Task: estimate the TASK result for C on Si's site near the interface of nitrided SiO2 on the polar faces of 4H-SiC (3.2 Å into the 4H-SiC from interface 1, the Si face, (0001), of 4H-SiC against nitrided SiO2, at a site bonded to 4 C) (remark: one site in one model; shallow levels aren't counted).
Answer: most stable defect charge state at the valence-band edge of 4H-SiC 1 e and q at E$_F$ = E$_{CBM}$ (4H-SiC) -1 e